{"formula": "LaScB₂O₆", "sg": "#148", "xc": "SCAN", "remark": "doubtful", "electron effective mass [m₀]": 2.89}
{"formula": "OsSbSe", "sg": "#14", "case": "(001)-plane biaxial strain: +0.8%", "xc": "PW91", "remark": "doubtful", "electron effective mass [m₀]": 0.62}
{"formula": "Sn₃SiO₈", "sg": "#156", "xc": "revPBE", "electron effective mass [m₀]": 0.36}
{"formula": "HfSnO₄", "sg": "#164", "xc": "DFT-LDA", "electron effective mass [m₀]": 0.43}
{"formula": "AgNa₃O₂", "sg": "#166", "xc": "DFT (PBEsol)", "electron effective mass [m₀]": 0.77}
{"formula": "Al₃P₂As", "sg": "#156", "xc": "DFT (PBEsol)", "electron effective mass [m₀]": 0.32}
{"formula": "Cd₅S₃SeTe", "sg": "#44", "xc": "DFT-LDA", "electron effective mass [m₀]": 0.06}
{"formula": "Sn₄S₇Se", "sg": "#160", "case": "(0001)-plane biaxial strain: +1.2%", "xc": "PW91", "electron effective mass [m₀]": 0.40}